Computed values

Q: What does DFT (r2SCAN) give for an N dangling bond (backed by two Al and one Ga) with added H near the interface of SiO2 on the polar faces of Al0.25Ga0.75N (1.0 Å into the Al0.25Ga0.75N from interface 2, the N face, (000-1), of Al0.25Ga0.75N against SiO2) (remark: one site in one model; this method missed its lab check)?
A: The N-H bond length (charge state 0) is 1.027 Å, the harmonic N-H stretch wavenumber (charge state 0) is 3343 cm-1, the anharmonic N-H stretch wavenumber (charge state 0) is 3184 cm-1, the harmonic N-D stretch wavenumber (charge state 0) is 2443 cm-1 and the anharmonic N-D stretch wavenumber (charge state 0) is 2357 cm-1.

Q: What does DFT (r2SCAN) give for an O vacancy–NH complex near the amorphous SiO2/amorphous InGaZnO4 interface (model 2) (0.5 Å into the amorphous InGaZnO4 from interface 2) (remark: one site in one model; this method missed its lab check)?
A: The N-H bond length (charge state 0) is 1.021 Å, the harmonic N-H stretch wavenumber (charge state 0) is 3427 cm-1, the anharmonic N-H stretch wavenumber (charge state 0) is 3278 cm-1, the harmonic N-D stretch wavenumber (charge state 0) is 2504 cm-1 and the anharmonic N-D stretch wavenumber (charge state 0) is 2424 cm-1.

Task: estimate the DFT (r2SCAN) result for an N dangling bond (backed by three Ga) with added H near the interface of Al2O3 on GaN(0001) (1.3 Å into the GaN from interface 2, the N face, (000-1), of GaN against Al2O3) (remark: one site in one model; this method missed its lab check).
Answer: N-H bond length (charge state 0) 1.021 Å, harmonic N-H stretch wavenumber (charge state 0) 3435 cm-1, anharmonic N-H stretch wavenumber (charge state 0) 3287 cm-1, harmonic N-D stretch wavenumber (charge state 0) 2510 cm-1 and anharmonic N-D stretch wavenumber (charge state 0) 2430 cm-1

Task: estimate the ωB97X-D3(BJ) result for gaseous HiPr-amd⁺ (doublet, cation of: N,N'-diisopropylacetamidine).
Answer: N-H bond length 1.013 Å